Be/Hf co-substituted wurtzite GaN with cation-site fractions of 4.17% Be and 4.17% Hf (fully relaxed, one Ga₄₄Be₂Hf₂N₄₈ SQS, uniform switching through the layered hexagonal (P6_3/mmc) structure) was studied in HSE06 on r2SCAN+rVV10 geometries, where its theoretical band gap (at the transition state) equals 2.70 eV.
Within HSE06 on r2SCAN+rVV10 geometries, Pca2_1 HfO₂ with 12.5 cat.% Y clustered on adjacent cation sites and compensating V_O on 3.12% of O sites (polarization flipped uniformly in a stress-free Hf₂₈Y₄O₆₂ cell, polar layers and nonpolar spacers trading roles) is found to have a theoretical band gap (at the transition state) of 5.45 eV.
Within LDA, a bilayer of GaSe-type Ga2SSe (S-Ga-Ga-Se from the bottom) on ZrS2 in AbC BaaB stacking (stacking notation starts at the bottom, capitals mark anions, common in-plane lattice imposed on the layers) (remark: not checked against measurements) is found to have a theoretical band gap of 0.60 eV.
rock-salt GaN co-doped with 25 at.% Be and 25 at.% Si (cation basis) (relaxed lattice parameters and positions (zero stress), one Ga₂₄Be₁₂Si₁₂N₄₈ SQS, no configurational averaging) was studied in HSE06 on r2SCAN+rVV10 geometries (remark: this method missed its lab check), where its theoretical band gap (counting any defect levels) equals 3.26 eV.
sphalerite-structure AlN:(Be,Hf) with 25 at.% Be and 25 at.% Hf relative to all cations (relaxed lattice parameters and positions (zero stress), one Al₂₄Be₁₂Hf₁₂N₄₈ SQS, no configurational averaging) was studied in HSE06 on r2SCAN+rVV10 geometries (remark: this method missed its lab check), where its theoretical band gap (counting any defect levels) equals 2.96 eV.
Within HSE06 on r2SCAN+rVV10 geometries, vacancy-compensated C-doped tetragonal HfO₂ (P42/nmc), with C on 3.12% of anion sites and vacancies on 3.12% of O sites (σ = 0, Hf₃₂C₂O₆₀ supercell) (remark: not checked against measurements; the tetragonal cell is distorted, and is tetragonal only on average) is found to have a theoretical band gap (counting any defect levels) of 3.68 eV.
polar orthorhombic (Pca21) ZrO2 with Ga on 6.25% of the cation sites and compensating vacancies on 1.56% of the O sites ((001) film at +1% biaxial strain, one quasi-random Zr30Ga2O63 cell, uniform polarization reversal with the polar and spacer layers swapping roles) was studied in HSE06 on r2SCAN+rVV10 geometries, where its theoretical band gap (at the transition state) equals 5.15 eV.
Within LDA, a bilayer of GaSe-type GaInS2 (S-Ga-In-S from the bottom) on ZrS2 in AbC BaaB stacking (stacking notation starts at the bottom, capitals mark anions, common in-plane lattice imposed on the layers) (remark: not checked against measurements) is found to have a theoretical band gap of 0.70 eV.
Hf₀.₅Zr₀.₅O₂ (polar orthorhombic Pca2₁) doped with Lu on 6.25% of the cation sublattice and charge-balanced by vacancies on 1.56% of O sites (biaxially strained (0%) (111) film, single Hf₁₅Zr₁₅Lu₂O₆₃ SQS, coherent polarization reversal through the tetragonal structure) was studied in HSE06 on r2SCAN+rVV10 geometries, where its theoretical band gap (at the transition state) equals 5.38 eV.
Within LDA, a bilayer of ZrSSe (S-Zr-Se from the bottom) in AbC AcB stacking (sites lettered from the bottom, anions in capitals) (remark: not checked against measurements) is found to have a theoretical band gap of 0.41 eV.
Hf₀.₅Zr₀.₅O₂ (polar orthorhombic Pca2₁) doped with Sc on 12.5% of the cation sublattice and charge-balanced by vacancies on 3.12% of O sites ((001) film, -2% biaxial strain, Hf₁₄Zr₁₄Sc₄O₆₂ SQS cell, homogeneous polarization switching via Pbcm with O crossing the cation planes) was studied in HSE06 on r2SCAN+rVV10 geometries (remark: the polar phase is strongly distorted), where its theoretical band gap (at the transition state) equals 4.70 eV.
Within DD-PBE0 on r2SCAN+rVV10 geometries, perovskite BaTiO₃:In,F (1 In_Ti + 1 F_O per 8 f.u.) (lowest-energy configuration found, zero stress, space group P1) (remark: not checked against measurements) is found to have a theoretical band gap of 3.98 eV.